Calculations on interstitial phosphorus in InP (indium(III) phosphide) (in the q = +1 charge state) with r2SCAN (remark: such values missed their lab check, which had only other elements; one k-point can split like atoms by about 0.3 eV) yield an initial-state ΔBE(P 2p) vs. defect-free crystal (single atom at r = 4.8 Å from defect center) of 0.17 eV.